{"formula": "FeMg2O3", "sg": "Cm", "xc": "r²SCAN+U", "energy separation to the next valence band of the same spin [eV]": 0.00}
{"formula": "GaMnBa2S5", "sg": "Cmc21", "xc": "r²SCAN+rVV10", "energy separation to the next valence band of the same spin [eV]": 0.62}